DFT results

diamond cubic Si (space group Fd$\bar{3}$m), Zr in an interstitial position, charge +2, spin 1, about C3v symmetry, nucleus: Si with 4 Si at 2.35 Å, 6.12 Å from the atom with the most spin, mean of 6 alike
functional: DFT-HSE06
Voronoi spin population of the atom: 0.007 electrons
s contribution to the site's PAW-sphere spin magnetisation: 0.001 electrons
atomic p spin population ρ$_{p}$ (PAW sphere): 0.002 electrons